At the rev-vdW-DF2 level, Mo(321) slab with a SiF adsorbate layer (1.11 nm² cell) shows a work function (0.9 per nm²) of 4.77 eV, a mean Bader charge per adsorbate (0.9 per nm²) of -0.42 e, a work function (3.6 per nm²) of 5.66 eV, a mean Bader charge per adsorbate (3.6 per nm²) of -0.37 e, a work function (5.4 per nm²) of 6.05 eV and a mean Bader charge per adsorbate (5.4 per nm²) of -0.30 e.